When Mg2GaSbTe2 in P3m1, trigonal is calculated with DFT-HSE06, the calculated bandgap is 1.18 eV.

We ran DD-r2SCANH with spin-orbit coupling on SrAs2O6 in P-31m, trigonal and found that its calculated bandgap is 7.26 eV.

When VSbO4 in P21/m, monoclinic is calculated with DFT-HSE06, the calculated bandgap is 3.12 eV.

When AgGa2AsS2 in P-4m2, tetragonal is calculated with HSEsol, the calculated bandgap is 1.25 eV.

When CuSi2N3 in Imm2, orthorhombic is calculated with DFT-HSE06, the calculated bandgap is 3.12 eV.

When CsAuHfS3 in Cmcm is calculated with HSEsol, the calculated bandgap is 1.46 eV.

We ran DFT-r2SCAN on BaCaAu4 in P6/mmm, hexagonal and found that its calculated bandgap is 0.00 eV.

We ran DFT-HSE06 on Na3Sm5Rh5Ta3O24 in P21/m, monoclinic (remark: 4f levels left out) and found that its calculated bandgap is 2.44 eV.

We ran DFT-HSE06 on Tl2HgS4 in I-42m and found that its calculated bandgap is 1.05 eV.

When BPH4 in P212121, orthorhombic is calculated with r2SCAN+rVV10, the calculated bandgap is 5.52 eV.

When Cs3AgAl4O8 in P-1, triclinic is calculated with DD-RSH-CAM with spin-orbit coupling, the calculated bandgap is 6.61 eV.

We ran DFT-r2SCAN on Ba2NiO4 in I4/mmm, tetragonal and found that its calculated bandgap is 0.00 eV.

We ran DFT-HSE06 on PdS2Cl6 in P-1, triclinic and found that its calculated bandgap is 2.86 eV.

We ran DFT-HSE06 on AlSi2P in R3m and found that its calculated bandgap is 1.43 eV.

When In8Sn2O15 in C2/c is calculated with DFT-HSE06, the calculated bandgap is 0.00 eV.

When BaCaSi in F-43m is calculated with r2SCAN+rVV10, the calculated bandgap is 0.44 eV.

When CsBr2Cl5 in P-1, triclinic is calculated with DFT-HSE06, the calculated bandgap is 2.57 eV.

When RuTeSe in P213, cubic is calculated with DFT-HSE06, the calculated bandgap is 1.16 eV.

When Ca(OH)Br in P63mc, hexagonal is calculated with DFT-HSE06, the calculated bandgap is 5.87 eV.

We ran DFT-HSE06 on Tl2GaGe2Si2BO12 in C2/c, monoclinic and found that its calculated bandgap is 5.57 eV.

When PN2H in P212121, orthorhombic is calculated with DFT-HSE06, the calculated bandgap is 6.21 eV.

When BaSr2Be4Si4B4O21 in Pmn21, orthorhombic is calculated with DFT-HSE06, the calculated bandgap is 7.97 eV.

When AlBPN in R3m, rhombohedral is calculated with r2SCAN+rVV10, the calculated bandgap is 1.02 eV.

When FeCo7 in P-6m2, hexagonal is calculated with DFT-r2SCAN, the calculated bandgap is 0.00 eV.